According to SevenNet-l3i5 (machine-learned potential), a (0 1 0) slab of CoNiGeSi (space group No. 11) (film 6.5 angstroms in thickness) has a surface formation energy of 1.5 J/m².